Computed values

CsNa₅Te₃ (Cmcm) by r2SCAN+rVV10 → electric field gradient Vzz at Cs 4.61 ×10²¹ V/m², ηQ(Cs) 0.40, Cs quadrupolar coupling constant CQ (absolute value) 0.382 MHz, highest nuclear quadrupole resonance frequency of cesium 0.081 MHz
Hf₅NbRh₄ (P4/mmm) by r2SCAN → calculated band gap including spin-orbit coupling 0.00 eV